compound & space group & case & theory & result \\
\hline
Ni3ZnN & Pm-3m & on the lattice of Ni3ZnC & DFT (PBE) & magnetization M 0.00 μ_B/atom \\
MgCdHgS₃ & No. 156 & - & r2SCAN+rVV10 & cell volume per atom 24.4 Å³ per atom \\
LiHNb₂O₆ & No. 146 & at 1.5 GPa & MACE-MPA-0+D3(BJ) (machine-learned potential) & cell volume per atom 10.0 Å³ per atom \\
Mo₃WO₈ & No. 10 & - & DFT (PBEsol) & cell volume per atom 10.9 Å³ per atom \\
ScGaN₂ & No. 166 & - & DFT (PBE) & conduction-band effective mass 0.51 m_0 \\
CuTi & No. 63 & on the lattice of CuZr & DFT (PBEsol) & theoretical band gap Eg 0.00 eV \\
MgHgZnTe₃ & No. 44 & - & SevenNet-l3i5+D3(BJ) (machine-learned potential) & cell volume per atom 32.1 Å³ per atom \\
ZrWTi₂Si₄ & No. 25 & - & DFT (r2SCAN) & cell length a 3.572 angstrom; b-axis length 7.413 angstrom; lattice constant c 4.773 angstrom; theoretical density 6.347 g/cm^3; mean nearest-neighbour distance 2.561 angstrom \\